Computed values

Within GGA-PBEsol, the band of the bend of SiH bonded to C and two Si (the lower in wavenumber of 2 such; one mode per cell) at the reacting site after the step SiH4(g) → SiH3* + H* (at the two atoms of one dimer (bare Si and bare C)) on (2×1) reconstruction of clean Si(001) (2.4 nm² supercell) (remark: the product may have lower forms) is found to have a harmonic wavenumber of 569 1/cm.
Within r²SCAN, a complex of interstitial O and O-site S in alpha-quartz silicon(IV) oxide (charge +1, C1 symmetry, local vibrational mode: the only one, mainly a stretch of S-O, in a phonon gap) (remark: its lab check passed, but had no case like this) is found to have a harmonic wavenumber of 987 1/cm, a harmonic vibrational frequency with ¹⁸O substituted for ¹⁶O at the defect O atom of 948 1/cm and an ω_harm (³²S → ³⁴S, one atom 1.58 Å from the defect O) of 981 1/cm.